Calculated properties

SrCaBr2 (strontium calcium bromide) (R-3m, no. 166), under uniaxial strain of +3% in the [1-100] direction by DFT-PBEsol → calculated band gap 0.00 eV